* zircon-type ZrSiO4, complex formed by a substitutional N impurity at the O site and an O vacancy (NO–VO), in the lowest form on its migration path: DFT-PBEsol (remark: a rival form or path lies close; not checked against measurements) relaxation volume in charge state -1 with the Fermi level at the valence band maximum -0.6 Å^3, defect relaxation volume in charge state -1 at E_F = E_CBM -4.7 Å^3
* cubic Y2O3, complex formed by a substitutional Al impurity at the Y site and a substitutional Zr impurity at the Y site (AlY–ZrY), in its lowest form at each charge: DFT-r2SCAN (remark: not checked against measurements) relaxation volume in charge state +1 with the Fermi level at the valence band maximum -15.7 Å^3, defect relaxation volume in charge state +1 at E_F = E_CBM -11.3 Å^3, minimum dE_f/dε over defect orientations for biaxial tensile strain in the (001) plane, q = +1, E_F at the VBM 128 meV/%, biaxial strain coefficient of the defect formation energy ((001) plane, tensile positive), highest value over all orientations, charge state +1, Fermi energy at the valence-band edge 162 meV/%, lowest slope of formation energy vs. tensile strain among defect orientations, uniaxial stress along [110], charge +1, Fermi level at the valence band maximum -18 meV/%, maximum strain derivative of the defect formation energy over orientations, uniaxial tension along [110], charge state +1, Fermi level at the VBM 121 meV/%
* 4H-SiC, complex formed by Si on the C site and a substitutional Ti impurity at the Si site (SiC–TiSi), in its lowest form at each charge: DFT-r2SCAN (remark: not checked against measurements) relaxation volume in charge state -1 with the Fermi level at the valence band maximum 20.1 Å^3, defect relaxation volume in charge state -1 at E_F = E_CBM 19.7 Å^3, linear strain dependence of the formation energy under in-plane biaxial tension on (001), defect charge -1, Fermi level pinned at the valence band edge -614 meV/%, lowest slope of formation energy vs. tensile strain among defect orientations, uniaxial stress along [100], charge -1, Fermi level at the valence band maximum -249 meV/%, maximum strain derivative of the defect formation energy over orientations, uniaxial tension along [100], charge state -1, Fermi level at the VBM -240 meV/%
* HfZrO4 [Pc], N on O's site next to N on O's site, an ordered alloy, in its lowest form at each charge: DFT-HSE06 (remark: not checked against measurements) relaxation volume in charge state +1 with the Fermi level at the valence band maximum 5.7 Å^3, defect relaxation volume in charge state +1 at E_F = E_CBM 7.4 Å^3
* alpha-quartz SiO2, complex formed by a substitutional Ga impurity at the Si site and a substitutional S impurity at the O site (GaSi–SO), in its lowest form at each charge: DFT-HSE06 (remark: not checked against measurements) relaxation volume in charge state -1 with the Fermi level at the valence band maximum 31.3 Å^3, defect relaxation volume in charge state -1 at E_F = E_CBM 14.5 Å^3, linear strain dependence of the formation energy under in-plane biaxial tension on (001), defect charge -1, Fermi level pinned at the valence band edge -127 meV/%, lowest slope of formation energy vs. tensile strain among defect orientations, uniaxial stress along [100], charge -1, Fermi level at the valence band maximum -89 meV/%, maximum strain derivative of the defect formation energy over orientations, uniaxial tension along [100], charge state -1, Fermi level at the VBM -34 meV/%
* α-Al2O3 [R-3c, rhombohedral], complex formed by a substitutional Cl impurity at the O site and a substitutional Mg impurity at the Al site (ClO–MgAl), in its lowest form at each charge: DD-r²SCAN (remark: not checked against measurements) V_rel (q = 0) 14.9 Å^3, slope of the defect formation energy versus biaxial strain in the (001) plane (tensile positive) for charge state 0 -414 meV/%, strain sensitivity of the defect formation energy under [100] uniaxial tensile stress, signed minimum over orientations (q = 0) -160 meV/%, strain derivative of the defect formation energy for uniaxial stress along [100] (tensile strain positive), charge state 0, maximum over defect orientations -129 meV/%
* HfO2 [Pca21], C on O's site next to La on Hf's site, in its lowest form at each charge: DD-r²SCAN (remark: not checked against measurements) V_rel (q = 0) 17.1 Å^3
* monoclinic ZrO2 [P21/c, monoclinic], complex formed by a substitutional Y impurity at the Zr site and an O vacancy (YZr–VO), in its lowest form at each charge: DFT-HSE06 (remark: not checked against measurements) relaxation volume in charge state +1 with the Fermi level at the valence band maximum 4.7 Å^3, defect relaxation volume in charge state +1 at E_F = E_CBM 4.1 Å^3, linear strain dependence of the formation energy under in-plane biaxial tension on (001), defect charge +1, Fermi level pinned at the valence band edge -36 meV/%, ∂E_form/∂ε for [100] uniaxial loading with free lateral relaxation, tensile strain positive, charge +1, Fermi energy at the VBM -3 meV/%
* cubic BAs [F-43m], interstitial Ge, in the lowest form on its migration path: DFT-r2SCAN (remark: not checked against measurements) V_rel (q = 0) 31.3 Å^3
* monoclinic Ga2O3, complex formed by a substitutional C impurity at the O site and a substitutional Zn impurity at the Ga site (CO–ZnGa), in its lowest form at each charge: DD-r²SCAN (remark: not checked against measurements) relaxation volume in charge state +3 with the Fermi level at the valence band maximum 7.6 Å^3, defect relaxation volume in charge state +3 at E_F = E_CBM 29.2 Å^3, linear strain dependence of the formation energy under in-plane biaxial tension on (001), defect charge +3, Fermi level pinned at the valence band edge -107 meV/%, ∂E_form/∂ε for [100] uniaxial loading with free lateral relaxation, tensile strain positive, charge +3, Fermi energy at the VBM -42 meV/%
* GaSb, Na in an interstitial position (Na_i), in the lowest form on its migration path: DFT-r2SCAN (remark: not checked against measurements) relaxation volume in charge state +1 with the Fermi level at the valence band maximum 18.3 Å^3, defect relaxation volume in charge state +1 at E_F = E_CBM 40.9 Å^3
* rutile SnO2, substitutional Ca impurity at the Sn site (CaSn), in its lowest form at each charge: DFT-HSE06 (remark: not checked against measurements) relaxation volume in charge state -1 with the Fermi level at the valence band maximum 12.5 Å^3, defect relaxation volume in charge state -1 at E_F = E_CBM 3.7 Å^3